DFT results

HSE06 ΔSCF on r²SCAN+rVV10 geometries gives a C atom (bonded to 3 H and N; one of 6 alike) of gaseous (cyclopentadienyl)tris(dimethylamido)titanium (TiCp(NMe2)3) (isolated molecule) a binding energy E_b of the carbon 1s level with respect to the vacuum level on a scale anchored to one measured peak of 290.65 eV and a C 1s CLS relative to C coordinated to 4 H in an isolated CH₄ molecule of -0.19 eV.
r²SCAN ΔSCF on r²SCAN+rVV10 geometries predicts that a C atom (in C2H6In; bonded to 3 H and In; one of 2 alike) of the adsorbed product of the step Si-H* + InMe3 → Si-InMe2* + CH4 on H–Si(100)(2×1) with one Si–H bond per dimer atom (coverage 0.85 per nm²) (remark: its lab check passed, but had no case like this; the product may have lower forms) has an E_B(C 1s) (adsorbate-free surface E_vac = 0, calibrated to one experimental line) of 288.42 eV.
RPBE ΔSCF on r²SCAN+rVV10 geometries gives a C atom (bonded to 3 H and C; one of 4 alike) of gaseous tetraethoxotitanium (Ti(OEt)4) (isolated molecule) a binding energy E_b of the carbon 1s level with respect to the vacuum level on a scale anchored to one measured peak of 290.35 eV and a C 1s CLS relative to C coordinated to 4 H in an isolated CH₄ molecule of -0.49 eV.
PBEsol ΔSCF on r²SCAN+rVV10 geometries gives a C atom (in C4H12NOSi; bonded to 2 H, N and C; one of 2 alike) of the adsorbed product of the step O-SiH2(NEt2)* + N2O → O-SiH(NEt2)(OH)* + N2 (earlier: SiH2(NEt2)2 binds at O-H and loses NEt2 as HNEt2) on α-cristobalite SiO2(101) with 4.9 single silanols per nm² (coverage 0.61 per nm²) (remark: its lab check passed, but had no case like this; the product may have lower forms) an E_B(C 1s) (adsorbate-free surface E_vac = 0, calibrated to one experimental line) of 290.98 eV.
r²SCAN ΔSCF on r²SCAN+rVV10 geometries gives a C atom (bonded to 3 H and N; one of 8 alike) of intact adsorbed Zr(NMe2)4 on bare Ru(0001) (coverage 0.99 per nm²) (remark: its lab check passed, but had no case like this) a C 1s BE (vs. E_F, one-point calibration to experiment) of 285.48 eV.
PBEsol ΔSCF on r²SCAN+rVV10 geometries gives a C atom (bonded to H and 2 C, and to Ir of the surface; C-C 1.42 to 1.51 Å, C-surface Ir 2.17 Å; one of 3 alike) of intact adsorbed benzene on Ir(111), with a quarter layer of O in fcc hollows (2×2) (coverage 0.98 per nm²) (remark: its lab check passed, but had no case like this; a bond of the surface opens) a C 1s BE (vs. E_F, one-point calibration to experiment) of 284.01 eV.
r²SCAN ΔSCF on r²SCAN+rVV10 geometries gives a C atom (in C2H6N; bonded to 3 H and N) of reacted Sn(NMe2)4 (split into C6H18N3Sn (on Al and Ru) and C2H6N (on Al and Ru)) on bare, unpassivated (110) RuAl (coverage 1.00 per nm²) (remark: its lab check passed, but had no case like this; other products may be lower) a C 1s BE (vs. E_F, one-point calibration to experiment) of 285.13 eV.
RPBE ΔSCF on r²SCAN+rVV10 geometries predicts that a C atom (bonded to 3 H and C) of intact adsorbed EtSH on clean (110) surface of tungsten (coverage 0.88 per nm²) (remark: its lab check passed, but had no case like this; at best metastable, as a reacted form is lower; a charge-transfer final state, so the main line may lie higher) has a C 1s BE (vs. E_F, one-point calibration to experiment) of 285.34 eV.
HSE06 ΔSCF on r²SCAN+rVV10 geometries predicts that a C atom (in C4H10Ga; bonded to 2 H, C and Ga; one of 2 alike) of the adsorbed product of the step N-H* + GaEt3 → N-GaEt2* + C2H6 on β-Si₃N₄(0001) slab terminated by 6.0 NH₂ and 6.0 NH per square nanometer of surface (coverage 0.67 per nm²) (remark: its lab check passed, but had no case like this; the product may have lower forms) has an E_B(C 1s) (adsorbate-free surface E_vac = 0, calibrated to one experimental line) of 287.27 eV.
PBEsol ΔSCF on r²SCAN+rVV10 geometries predicts that a C atom (in C2H6Ga; bonded to 3 H and Ga; one of 2 alike) of reacted GaMe3 (split into C2H6Ga (on O) and CH3 (on Zn)) on hydroxylated wurtzite ZnO(0001) surface with 5.6 OH per nm² in bridge sites (coverage 0.92 per nm²) (remark: its lab check passed, but had no case like this; the slab has an unscreened polarization field; the slab's own field lowers the top's lines by roughly 0.2 eV against the substrate's; other products may be lower) has an E_B(C 1s) (adsorbate-free surface E_vac = 0, calibrated to one experimental line) of 287.37 eV.
r²SCAN ΔSCF on r²SCAN+rVV10 geometries gives a C atom (in CF2; bonded to 2 F, and to Si and Co of the surface) of reacted CF3 (split into CF2 (on Co and Si) and F (on Si)) on bare CoSi2(111), ending in a Si-Co-Si trilayer (coverage 0.91 per nm²) (remark: its lab check passed, but had no case like this; other products may be lower) a C 1s BE (vs. E_F, one-point calibration to experiment) of 286.54 eV.
PBEsol ΔSCF on r²SCAN+rVV10 geometries gives a C atom (bonded to 2 H, C and S) of intact adsorbed EtSH on TaN(100) (cubic, clean, distorted) (coverage 0.65 per nm²) (remark: its lab check passed, but had no case like this; the thin slab distorts; the surface is metastable, as it has a lower form; the slab is probably too thin, so it may be 0.4 eV off) a C 1s BE (vs. E_F, one-point calibration to experiment) of 286.17 eV.
PBEsol ΔSCF on r²SCAN+rVV10 geometries gives a C atom (in C2H5; bonded to 3 H and C; one of 2 alike) of reacted AlEt3 (split into C2H5Al (on O) and 2 × C2H5 (on Al)) on clean (0001) face of Al₂O₃ in the alpha phase (coverage 0.73 per nm²) (remark: its lab check passed, but had no case like this; other products may be lower) an E_B(C 1s) (adsorbate-free surface E_vac = 0, calibrated to one experimental line) of 288.77 eV.
PBEsol ΔSCF on r²SCAN+rVV10 geometries gives a C atom (bonded to H, 2 C and Ru; one of 7 alike) of intact adsorbed Ru(EtCp)2 on clean (1̄11)-oriented monoclinic HfO₂ surface (coverage 0.76 per nm²) (remark: its lab check passed, but had no case like this) an E_B(C 1s) (adsorbate-free surface E_vac = 0, calibrated to one experimental line) of 290.08 eV.
r²SCAN ΔSCF on r²SCAN+rVV10 geometries predicts that a C atom (bonded to N and 3 C) of gaseous (tert-butylimido)tris(diethylamido)niobium (Nb(NtBu)(NEt2)3) (isolated molecule) (remark: its lab check passed, but lacked some of these elements) has a binding energy E_b of the carbon 1s level with respect to the vacuum level on a scale anchored to one measured peak of 290.82 eV, a C 1s CLS relative to C coordinated to 4 H in an isolated CH₄ molecule of -0.02 eV, an initial-state C 1s chemical shift referenced to C bonded to 4 H atoms in the free CH₄ molecule of 1.54 eV and a final-state relaxation contribution to the C 1s chemical shift from carbon bonded to 4 hydrogen atoms in the free CH₄ molecule of -1.56 eV.
RPBE ΔSCF on r²SCAN+rVV10 geometries predicts that a C atom (bonded to 3 H and N; one of 4 alike) of intact adsorbed SiMe2(NMe2)2 on clean C54 TiSi₂(001) surface (coverage 0.64 per nm²) (remark: its lab check passed, but had no case like this; the thin slab distorts; the surface is metastable, as it has a lower form) has a C 1s BE (vs. E_F, one-point calibration to experiment) of 286.22 eV.
r²SCAN ΔSCF on r²SCAN+rVV10 geometries predicts that a C atom (bonded to 3 H and N; one of 8 alike) of intact adsorbed Zr(NMe2)4 on InGaZnO₄ (amorphous, 6.9 surface OH per nm²) (coverage 0.86 per nm²) (remark: its lab check passed, but had no case like this; one small patch, and a learned potential made the glass; the surface is metastable, as it has a lower form; at best metastable, as a reacted form is lower) has an E_B(C 1s) (adsorbate-free surface E_vac = 0, calibrated to one experimental line) of 290.55 eV.
PBEsol ΔSCF on r²SCAN+rVV10 geometries predicts that a C atom (bonded to H and 2 C; one of 4 alike) of intact adsorbed benzotriazole on bare Pnma-NiSi(010) (shortest cell edge along b) (coverage 0.89 per nm²) (remark: its lab check passed, but had no case like this; the thin slab distorts; the surface is metastable, as it has a lower form) has a C 1s BE (vs. E_F, one-point calibration to experiment) of 284.54 eV.
HSE06 ΔSCF on r²SCAN+rVV10 geometries predicts that a C atom (bonded to 3 H and C) of gaseous butanethiol (BuSH) (isolated molecule) has a binding energy E_b of the carbon 1s level with respect to the vacuum level on a scale anchored to one measured peak of 290.65 eV and a C 1s CLS relative to C coordinated to 4 H in an isolated CH₄ molecule of -0.19 eV.
PBEsol ΔSCF on r²SCAN+rVV10 geometries predicts that a C atom (bonded to 3 F and C; one of 2 alike) of intact adsorbed hexafluoroacetylacetone (enol) on monoclinic ZrO₂(1̄11) hydroxylated to 4.5 bridged OH groups/nm² (coverage 0.75 per nm²) (remark: its lab check passed, but had no case like this; at best metastable, as a reacted form is lower; a bond of the surface opens) has an E_B(C 1s) (adsorbate-free surface E_vac = 0, calibrated to one experimental line) of 296.65 eV.
HSE06 ΔSCF on r²SCAN+rVV10 geometries gives a C atom (bonded to 3 H and Si; C-Si 1.89 Å; one of 2 alike) of gaseous (bis(trimethylsilyl)amido)diethylindium (InEt2(hmds)) (isolated molecule) (remark: its lab check passed, but lacked some of these elements) a binding energy E_b of the carbon 1s level with respect to the vacuum level on a scale anchored to one measured peak of 289.67 eV and a C 1s CLS relative to C coordinated to 4 H in an isolated CH₄ molecule of -1.17 eV.
RPBE ΔSCF on r²SCAN+rVV10 geometries gives a C atom (bonded to 2 H and 2 C; one of 2 alike) of intact adsorbed BuNH2 on Mo(110), with half a layer of O in threefold hollows (2×1) (coverage 0.89 per nm²) (remark: its lab check passed, but had no case like this; the hole is probably overscreened in this small cell) a C 1s BE (vs. E_F, one-point calibration to experiment) of 285.22 eV.
PBEsol ΔSCF on r²SCAN+rVV10 geometries predicts that a C atom (bonded to 3 H and C) of intact adsorbed butanal on bare TiN(100) (coverage 0.86 per nm²) (remark: its lab check passed, but had no case like this; the hole is probably overscreened in this small cell; a charge-transfer final state, so the main line may lie higher) has a C 1s BE (vs. E_F, one-point calibration to experiment) of 285.91 eV.
HSE06 ΔSCF on r²SCAN+rVV10 geometries predicts that a C atom (in C3H9Si; bonded to 3 H and Si; C-Si 1.86 Å; one of 2 alike) of the adsorbed product of the step SiMe3(NMe2) → SiMe3* + NMe2* on clean rutile-TiO₂(110) slab (coverage 0.87 per nm²) (remark: its lab check passed, but had no case like this; the product may have lower forms) has an E_B(C 1s) (adsorbate-free surface E_vac = 0, calibrated to one experimental line) of 289.57 eV.
r²SCAN ΔSCF on r²SCAN+rVV10 geometries gives a C atom (in C4H12NSi; bonded to 3 H and N; one of 2 alike) of reacted SiMe3(NMe2) (split into C4H12NSi (on Ga and N) and CH3 (on Ga)) on bare GaN(10-10) (coverage 1.01 per nm²) (remark: its lab check passed, but had no case like this; other products may be lower) an E_B(C 1s) (adsorbate-free surface E_vac = 0, calibrated to one experimental line) of 291.27 eV.
PBEsol ΔSCF on r²SCAN+rVV10 geometries gives a C atom (in CO; bonded to O, and to Ni of the surface) of reacted Mo(CO)6 (split into C5MoO5 (on Al and Ni) and CO (on Ni)) on bare NiAl(110) (coverage 1.08 per nm²) (remark: its lab check passed, but had no case like this; other products may be lower) a C 1s BE (vs. E_F, one-point calibration to experiment) of 286.19 eV.
HSE06 ΔSCF on r²SCAN+rVV10 geometries gives a C atom (bonded to 2 H and 2 C; C-C 1.52 Å) of gaseous butylphosphonic acid (BuPO3H2) (isolated molecule) a binding energy E_b of the carbon 1s level with respect to the vacuum level on a scale anchored to one measured peak of 290.74 eV and a C 1s CLS relative to C coordinated to 4 H in an isolated CH₄ molecule of -0.10 eV.
RPBE ΔSCF on r²SCAN+rVV10 geometries predicts that a C atom (bonded to N and 3 C) of gaseous (tert-butylimido)tris(dimethylamido)tantalum (Ta(NtBu)(NMe2)3) (isolated molecule) (remark: its lab check passed, but lacked some of these elements) has a binding energy E_b of the carbon 1s level with respect to the vacuum level on a scale anchored to one measured peak of 290.82 eV and a C 1s CLS relative to C coordinated to 4 H in an isolated CH₄ molecule of -0.02 eV.
PBEsol ΔSCF on r²SCAN+rVV10 geometries predicts that a C atom (bonded to H and 2 C, and to Rh of the surface; one of 2 alike) of intact adsorbed thiophene on clean (111) surface of rhodium (coverage 1.01 per nm²) (remark: its lab check passed, but had no case like this; at best metastable, as a reacted form is lower) has a C 1s BE (vs. E_F, one-point calibration to experiment) of 284.59 eV.